First-principles data

Sc<sub>2</sub>SbTe (space group P4/mmm) was studied in PET-OMAD-S (machine-learned potential), where its V/N equals 24.4 Å³/atom. PbFCl-type NdSeF was studied in HSE06, where its max. atomic spin moment m<sub>s</sub> equals 2.846 μB. Rh<sub>Ag</sub> in L12 Pt<sub>3</sub>Ag (1 in 8) was studied in GGA-PBEsol, where its ΔE<sub>sub</sub> equals -0.24 eV. Within MACE-MPA-0 (machine-learned potential), Pd<sub>3</sub>Zn<sub>2</sub>Al<sub>2</sub> (space group R-3m) is found to have a G<sub>VRH</sub> of 34.54 GPa, an isotropic Young's modulus in the Voigt–Reuss–Hill (VRH) scheme of 93.59 GPa, a second-order elastic constant C<sub>11</sub> of 178.4 GPa, a second-order elastic constant C<sub>12</sub> of 94.87 GPa, a second-order elastic constant C<sub>13</sub> of 69.66 GPa and a second-order elastic constant C<sub>33</sub> of 150.5 GPa.